HSE06 run on BaGa2Ge2 in #139 finished: N(E) within ~0.2 eV of EF = 0.292 states/eV per atom
r2SCAN+SOC run on AgLaZn2 in #225 finished: N(E) within ~0.2 eV of EF = 0.381 states/eV per atom, mean magnitude of the group velocity on the Fermi surface = 4.769 10⁵ m/s
r²SCAN run on Ba2Au in I4/mcm, (100) surface, 7.8 Å film finished: N(E) within ~0.2 eV of EF = 0.790 states/eV per atom
PBEsol run on Co2MgV(110) surface in #123, film thickness 8.1 Å finished: N(E) within ~0.2 eV of EF = 0.795 states/eV per atom, spin polarization near EF = 7.30 %, largest local magnetic moment (spin contribution) = 0.190 μB